Calculated properties

DFT (r2SCAN) run on TaWTiN3 (P-62c) (remark: doubtful: it includes the strain energy of another functional's geometry) finished: energy per atom referenced to the P-6 atomic arrangement = -9.848 meV per atom
DFT (PBEsol) run on WNbAlN3 (P-62m) (remark: doubtful: it includes the strain energy of another functional's geometry) finished: energy per atom referenced to the P-6 atomic arrangement = -6.819 meV per atom
DFT (LDA) run on hexagonal N₂NbV (P-62m, no. 189) (remark: doubtful: it includes the strain energy of another functional's geometry) finished: energy per atom referenced to the P-6 atomic arrangement = -10.12 meV per atom